{"formula": "Ca5MnP4", "sg": "Cm", "case": "(010) facet, 8.1 Å film", "xc": "PBEsol", "remark": "not the ground state", "specific surface energy [J/m²]": 1.07}
{"formula": "Mg2YAg", "sg": "Cmcm", "case": "Ti dopant on an Y site (TiY), 1 in 8", "xc": "r²SCAN", "remark": "doubtful", "net spin magnetisation per cell [Bohr magnetons]": 1.708}
{"formula": "LaTiSnO6", "sg": "I-4", "xc": "LDA", "DOS near E_F (about ±0.4 eV) [states/eV per atom]": 0.623}
{"formula": "Rh5Ni", "case": "slab model of the (110) surface, about 8 Å thick ({100} on the underlying cubic axes), with Pd for the outermost Ni", "xc": "HISS", "calculated energy band gap [eV]": 0.00}